HfCoNi2Si4 (space group Pm) / WC / DOS within ~0.2 eV of EF: 0.459 states/eV per atom
In2GaAlP4 (space group P3m1), P3m1 chemical order, 10% hetero-pairs / HSE06@PBE / theoretical band gap Eg: 1.4 eV; vs experiment: Al0.25Ga0.25In0.5P (alloy, F-43m): band gap 2.25 eV (disordered alloy, at direct-indirect crossover composition)
C11b molybdenum digermanide / LDA / DOS within ~0.2 eV of EF: 0.251 states/eV per atom / average vF: 4.014 10⁵ m/s
PbRuO3 (space group Pm-3m), at the lattice parameters of BaRuO3 / HSE06 / magnetization M: 0.4 Bohr magnetons per atom
CdMnS2 (space group Cm) / AM05 / average electron effective mass: 1.87 m_0
Tl4C3 (space group R-3m) / PET-OMat-S (machine-learned potential) / single-crystal elastic constant C44: 20.46 GPa / polycrystalline Poisson's ratio ν (Hill average): 0.305 / polycrystalline longitudinal elastic wave velocity vl: 3.140 km/s / transverse wave speed cT in a polycrystalline solid: 1.663 km/s / ΘD (elastic): 204.2 K
rock-salt titanium nitride (space group Fm-3m) / RPBE / DOS within ~0.2 eV of EF: 0.409 states/eV per atom / average vF: 7.225 10⁵ m/s
Hg2SSe (space group R3m), at the lattice parameters of Cd2SSe / Stillinger-Weber (force field) (remark: without LO-TO splitting) / highest-frequency Γ mode without LO–TO splitting: 343 cm^-1
HfZr3Mo2N6 (space group P-3m1), +1% biaxial strain in the (11-20) plane / PET-MAD-S 1.6 (machine-learned potential) / strain energy per atom: 3.550 meV/atom / avg. in-plane stress (+ = tension): 4.963 GPa
BiSb5Te6 (space group P3m1), +0.8% biaxial strain in the (0001) plane / PBE+D3(BJ) / V/N: 32 Å³/atom
LiVSSe (space group Cm) / PET-OMat-S (machine-learned potential) / V/N: 16 Å³/atom
Hg2Zn2S3Se (space group P3m1) / GW (G0W0@PBEsol) / theoretical minimum vertical band gap: 0.741 eV